Calculated properties

HfSi2, film with its surfaces parallel to the (0001) planes, about 11 Å thick by HSE06 hybrid DFT => work function φ 3.47 eV
Al3CrLa2 (P6_3/mmc, hexagonal), point defect Mo_{Cr}, 1 in 6 by DFT (PBEsol) => DOS within ~0.4 eV of EF 0.717 states/eV per atom, spin polarization near EF -14.13 %, total magnetic moment per cell 12.76 Bohr magnetons, maximum local spin moment 2.975 Bohr magnetons
BaO6W2 (C2/m, monoclinic), point defect Cs_{Ba}, 1 in 4 by DFT (PBEsol) => DOS within ~0.4 eV of EF 0.272 states/eV per atom
MoRu4Ni3 (Pmm2), Co substituting for Ru (next to 4 Mo, 4 Ni and 4 Ru), 1 in 16 by DFT-LDA (remark: doubtful: it includes the strain energy of another functional's geometry) => ΔE_sub -0.02 eV
B2MoNi(010) surface (P2_1/m, monoclinic), 7.6 Å film by DFT-LDA (remark: doubtful: it includes the strain energy of another functional's geometry) => surface energy γ 3.84 J/m2
Rh3S8 (R-3, rhombohedral), point defect Se_{S} (4-fold site), 1 in 24 by HSE06 hybrid DFT (remark: doubtful: it includes the strain energy of another functional's geometry) => ΔE_sub 0.10 eV
Mg2Cd3HgTe6 (P-4m2), neutral Cd-on-Te antisite (site 2 of 3), 24-atom cell, from the pure elements by rev-vdW-DF2 (remark: doubtful: it includes the strain energy of another functional's geometry) => formation enthalpy 3.26 eV
S4SnV(110) surface (Imma, orthorhombic), 9.8 Å film by TM (remark: doubtful: it includes the strain energy of another functional's geometry) => surface energy γ 0.31 J/m2
Ba2HfOS3(010) surface (Immm, orthorhombic), 7.5 Å film by TM (remark: doubtful: it includes the strain energy of another functional's geometry) => surface energy γ 0.84 J/m2
Fe6GaGe (P4/mmm, tetragonal) by DFT (PBEsol) => DOS within ~0.4 eV of EF 0.940 states/eV per atom, spin polarization near EF -15.07 %, maximum local spin moment 2.465 Bohr magnetons, magnetocrystalline anisotropy energy E_MCA (positive favors an easy axis) -0.002 meV atom⁻¹, magneto-crystalline anisotropy energy (MAE) per volume (positive values favour an easy axis) -0.026 MJ/m³, local orbital moment on the most magnetic species 0.043 Bohr magnetons
BaCa3Pd (I4mm, tetragonal), neutral point defect v_{Pd}, 25-atom cell by r2SCAN meta-GGA => average outward displacement of the defect's nearest neighbors 0.034 angstrom, displacement d_max of the most displaced host atom 0.065 angstrom
CaO3Ti (Imma, orthorhombic), neutral point defect v_{Ti}, 40-atom cell by r2SCAN meta-GGA (remark: doubtful: the moment doesn't fit the electron count, so bands are partly filled on this k-mesh) => total magnetic moment per cell 3.827 Bohr magnetons, maximum local spin moment 0.709 Bohr magnetons